Computed values

Y5HfN6 [C2/m]; r²SCAN+D3(BJ)-ATM; atomic volume 13.9 A^3/atom
Sc6Ir3RhSn2 [I4mm]; r2SCAN meta-GGA; atomic volume 18.8 A^3/atom
CaTcF6 [Fm-3m]; DFT (PBEsol); atomic volume 18.0 A^3/atom
Ti2CoIn [C2/m]; PET-OMat-S (machine-learned potential); atomic volume 16.9 A^3/atom
Au4Ag2Cd3 [C2/m]; HSE06 hybrid DFT; atomic volume 18.4 A^3/atom
MgGa12 [Im-3]; DFT (PBEsol); atomic volume 17.9 A^3/atom
HfRuPtSi2 [I-4m2]; PET-OMat-S (machine-learned potential); atomic volume 15.7 A^3/atom
Pd5Ag2CuAuSn3 [Cm]; PET-MAD-S 1.6 (machine-learned potential); atomic volume 16.9 A^3/atom
ZnSnO3 [C2]; HSE06 hybrid DFT; atomic volume 16.8 A^3/atom
Al2SeSTe [Cc]; PET-OMAD-S+D3(BJ) (machine-learned potential); atomic volume 24.7 A^3/atom
Rb2NaIrBr6 [C2/m]; DFT (PBEsol); atomic volume 32.8 A^3/atom
Co10NiPtAl4 [Imm2]; DFT (PBEsol); atomic volume 11.3 A^3/atom